sodium interstitial in amorphous Ru46W28N26, largest interstitial voids as initial sites, relaxed, arithmetic mean over sites; r2SCAN (remark: not checked against measurements; a learned potential made the glass; the glass settled further at some sites); formation energy in the Na-rich limit (bulk Na reference) 0.46 eV
IrSi in Pnma, No. 62, Ru_{Ir} defect; PBEsol on r2SCAN geometries (remark: not checked against measurements); defect formation energy of dissolved Ru, chemical potentials fixed by bulk Ru and bulk Ir 0.29 eV
MoSi2 in I4/mmm, Ga on Si's site, rich limits set by the pure elements or spontaneous vacancies, ignoring other compounds; PBEsol on r2SCAN geometries (remark: not checked against measurements; may not be converged with the cell's size); solution energy of Ga under Mo-rich conditions, relative to bulk Ga -0.29 eV; solution energy of Ga under Si-rich conditions, relative to bulk Ga 0.61 eV
RuTi in Pm-3m, Mg on Ti's site; PBEsol on r2SCAN geometries (remark: not checked against measurements; may not be converged with the cell's size); defect formation energy of dissolved Mg, chemical potentials fixed by bulk Mg and bulk Ti 1.01 eV
NbN in P-6m2, No. 187, Ni_{Nb} defect, rich limits from the elemental reference phases or the onset of spontaneous vacancy formation, neglecting secondary compound phases; PBEsol on r2SCAN geometries (remark: not checked against measurements); solution energy of Ni under Nb-rich conditions, relative to bulk Ni 3.46 eV; solution energy of Ni under N-rich conditions, relative to bulk Ni 0.80 eV
Mo3Al in Pm-3n, No. 223, Cd_{Mo} defect, rich limits from the elemental reference phases or the onset of spontaneous vacancy formation, neglecting secondary compound phases; PBEsol on r2SCAN geometries (remark: not checked against measurements); solution energy of Cd under Mo-rich conditions, relative to bulk Cd 2.58 eV; solution energy of Cd under Al-rich conditions, relative to bulk Cd 2.26 eV
RuAl in Pm-3m, No. 221, Be_{Ru} defect; PBEsol on r2SCAN geometries (remark: not checked against measurements); defect formation energy of dissolved Be, chemical potentials fixed by bulk Be and bulk Ru 0.86 eV
Ni2Si in Pnma, No. 62, V_Si–P complex, P coordination: 9 Ni, incl. E_f(V_Si) vs. elemental Si, P source: PH3, H2 released; r2SCAN+rVV10 on rescaled r2SCAN geometries (remark: not checked against measurements); solution energy E_sol excluding zero-point energy 0.24 eV; ΔE_sol (with r2SCAN ZPE correction) 0.05 eV
CoSi in P2_13, No. 198, V_Co–Cl complex, 5 Si and 2 Co around Cl, counting Co vacancy formation relative to pure Co, Cl supplied by HCl with loss of H2; r2SCAN+rVV10 on rescaled r2SCAN geometries (remark: not checked against measurements); solution energy E_sol excluding zero-point energy 7.32 eV; ΔE_sol (with r2SCAN ZPE correction) 7.32 eV
NiSi in Pnma, No. 62, V_Ni–I complex, I coordinated by 5 Ni and 4 Si, one Si displaced from its site onto the Ni sublattice, vacancy formation energy included, I from HI with H2 as by-product, removed Ni referenced to elemental Ni; RPBE on rescaled r2SCAN geometries (remark: not checked against measurements); solution energy E_sol excluding zero-point energy 6.45 eV; ΔE_sol (with r2SCAN ZPE correction) 6.48 eV
Au in Fm-3m, No. 225, Cl–vacancy complex, Cl coordinated by 12 Au, vacancy formation energy included, Cl referenced to gas-phase Cl2; PBEsol on rescaled r2SCAN geometries (remark: not checked against measurements); solution energy E_sol excluding zero-point energy 1.13 eV; ΔE_sol (with r2SCAN ZPE correction) 1.14 eV
vanadium interstitial in amorphous MoN, largest interstitial voids as initial sites, relaxed, arithmetic mean over sites; PBEsol on r2SCAN geometries (remark: not checked against measurements; a learned potential made the glass); formation energy in the V-rich limit (bulk V reference) -1.34 eV
gallium interstitial in amorphous Y2O3, charge state 0, averaged over the lowest-energy site in each cell; DD-PBE0 on r2SCAN geometries (remark: not checked against measurements; a learned potential made the glass; the glass settled further in some cells); solution energy relative to a free Ga atom -1.00 eV
TaC in Fm-3m, In on Ta's site; optB86b-vdW on r2SCAN geometries (remark: not checked against measurements); defect formation energy of dissolved In, chemical potentials fixed by bulk In and bulk Ta 5.24 eV
TaN in P-6m2, No. 187, Li_{Ta} defect; optB86b-vdW on r2SCAN geometries (remark: not checked against measurements; a structure wasn't relaxed in its final electronic state); defect formation energy of dissolved Li, chemical potentials fixed by bulk Li and bulk Ta 2.25 eV
Pd2Si in P-62m, No. 189, Fe_{i} defect; r2SCAN (remark: not checked against measurements); Fe defect formation energy (reference: elemental bulk Fe) 0.73 eV
ZrC in Fm-3m, No. 225, Cr_{Zr} defect; r2SCAN (remark: not checked against measurements); defect formation energy of dissolved Cr, chemical potentials fixed by bulk Cr and bulk Zr 3.57 eV
ZrB2 in P6/mmm, No. 191, In_{i} defect; PBEsol on r2SCAN geometries (remark: not checked against measurements; may not be converged with the cell's size; it pushes an atom of B off its site); In defect formation energy (reference: elemental bulk In) 11.46 eV
platinum interstitial in amorphous Ru50Zr50, largest interstitial voids as initial sites, relaxed, arithmetic mean over sites; r2SCAN (remark: not checked against measurements; a learned potential made the glass); formation energy in the Pt-rich limit (bulk Pt reference) -1.46 eV; E_sol at the saddle point of the easiest hop, referenced to bulk Pt -0.20 eV
ZrSi2 in Cmcm, Ru on Si's site, the lowest of the inequivalent sites; r2SCAN (remark: not checked against measurements); defect formation energy of dissolved Ru, chemical potentials fixed by bulk Ru and bulk Si 0.68 eV
Ni3Si in Pm-3m, Cl trapped at a vacancy of Ni, Cl next to 4 Ni and 4 Si, including the vacancy's formation, Cl taken from Cl2 gas, removed Ni referred to the pure element; PBEsol on rescaled r2SCAN geometries (remark: not checked against measurements); solution energy E_sol excluding zero-point energy 3.64 eV; ΔE_sol (with r2SCAN ZPE correction) 3.68 eV
Ta2C in P-3m1, Ir on C's site; RPBE on r2SCAN geometries (remark: not checked against measurements); solution energy of Ir relative to bulk Ir and diamond 6.25 eV
iridium interstitial in amorphous GeS2, charge state q = +1, electron chemical potential at midgap, average over the cells' most stable sites; r2SCAN+rVV10 on r2SCAN geometries (remark: not checked against measurements; a learned potential made the glass; the guest binds to a flaw of the glass in some cells; the glass settled further in some cells); formation energy in the Ir-rich limit (bulk Ir reference) 0.53 eV; solution energy relative to a free Ir atom -7.05 eV
Mo2C in Pbcn, Cd on Mo's site; PBEsol on r2SCAN geometries (remark: not checked against measurements); defect formation energy of dissolved Cd, chemical potentials fixed by bulk Cd and bulk Mo 2.89 eV
Ta5N6 in P63/mcm, Pt on N's site; r2SCAN (remark: not checked against measurements; the ideal crystal is unstable in this method); Pt impurity formation energy, referenced to bulk Pt and N2 4.12 eV
TiC in Fm-3m, No. 225, He_{i} defect, most stable position, referenced to gas-phase He; PBEsol on rescaled r2SCAN geometries (remark: not checked against measurements); solution energy E_sol excluding zero-point energy 4.49 eV; ΔE_sol (with r2SCAN ZPE correction) 4.56 eV
ScAl in Pm-3m, No. 221, Cr_{Sc} defect, rich limits from the elemental reference phases or the onset of spontaneous vacancy formation, neglecting secondary compound phases; r2SCAN (remark: not checked against measurements); solution energy of Cr under Sc-rich conditions, relative to bulk Cr 1.10 eV; solution energy of Cr under Al-rich conditions, relative to bulk Cr 0.12 eV
HfB2 in P6/mmm, Ag on B's site, rich limits set by the pure elements or spontaneous vacancies, ignoring other compounds; RPBE on r2SCAN geometries (remark: not checked against measurements; may not be converged with the cell's size); solution energy of Ag under Hf-rich conditions, relative to bulk Ag 4.39 eV; solution energy of Ag under B-rich conditions, relative to bulk Ag 5.86 eV
lanthanum interstitial in amorphous Y2Si2O7, charge state q = +2, electron chemical potential at midgap, average over the cells' most stable sites; r2SCAN+rVV10 on r2SCAN geometries (remark: not checked against measurements; a learned potential made the glass; charge or spin leaves the guest in some cells); formation energy in the La-rich limit (bulk La reference) -3.05 eV; solution energy relative to a free La atom -7.27 eV
an extra La atom in amorphous CaMgSi2O6, charge +1, Fermi level at mid-gap, mean over cells' lowest sites; r2SCAN+rVV10 on r2SCAN geometries (remark: not checked against measurements; a learned potential made the glass); formation energy in the La-rich limit (bulk La reference) -3.06 eV; solution energy relative to a free La atom -7.27 eV
Ni2Al3 in P-3m1, B trapped at a vacancy of Ni, B next to 8 Al and 3 Ni, including the vacancy's formation, B taken from B2H6 with release of H2, removed Ni referred to the pure element; r2SCAN+rVV10 on rescaled r2SCAN geometries (remark: not checked against measurements); solution energy E_sol excluding zero-point energy 2.51 eV; ΔE_sol (with r2SCAN ZPE correction) 2.12 eV
V2AlC in P6_3/mmc, No. 194, B_{i} defect, lowest-energy site, B coordinated by 3 Al and 3 V, referenced to α-rhombohedral B; r2SCAN+rVV10 on rescaled r2SCAN geometries (remark: not checked against measurements); solution energy E_sol excluding zero-point energy 1.80 eV